First-principles data

* layered lithium niobite, +2% (0001) biaxial strain: DFT-r2SCAN conduction-band effective mass 1.52 m_0
* AsTaO4 in Cmmm: DFT-PBEsol (remark: doubtful) mean clamped-ion dielectric constant 9.744
* L12 titanium trialuminide in Pm-3m: DFT-PBEsol average DOS within approximately ±0.2 eV of the Fermi level 0.579 states/eV per atom, Fermi-surface average of vF 5.227 10⁵ m/s, energy per atom referenced to the C2/m structure -222.3 meV per atom
* Nb2VRe in P2/m: MACE-MPA-0 (machine-learned potential) heat of formation -0.12 eV atom⁻¹
* ordered Ga0.75Al0.25As0.75Sb0.25 in Cm, ε_[001] = -1.6%, uniaxial: DFT-PBEsol V/N 24.0 A^3/atom
* germanium in P4_32_12, uniaxially strained by +1.5% along [110], zero transverse strain: DFT-HSE06 (remark: doubtful: the step to a band edge, which was taken from another method's bands, may not hold here) calculated energy gap 0.61 eV
* tantalum platinum sulfide TaPtS4 in P2/m: PBE+D3(BJ) heat of formation -0.68 eV atom⁻¹
* ordered CsPbCl1.5I1.5 in P-4m2, under an applied pressure of 6 GPa: PBE+D3(BJ) V/N 36.3 A^3/atom
* ordered W0.5Mo0.5S3 in Amm2: GFN1-xTB (tight binding) (remark: doubtful: it relaxed to a cell whose proportions differ from the given one's by over 8%) average DOS within approximately ±0.2 eV of the Fermi level 0.168 states/eV per atom
* Te2V2O9 in Fdd2: DFT-PBE (remark: doubtful) mh* (harmonic average over directions) 2.791 m_0
* SnSi3 in P-4m2, +1.5% biaxial strain in the (001) plane: DFT-r2SCAN E_strain 4.485 meV per atom, mean in-plane normal stress in the tension-positive convention 2.042 GPa
* intermetallic MnFe2Ni3 in P4/mmm, -1% (001) biaxial strain: MEAM (force field) E_strain 2.312 meV per atom, mean in-plane normal stress in the tension-positive convention -3.271 GPa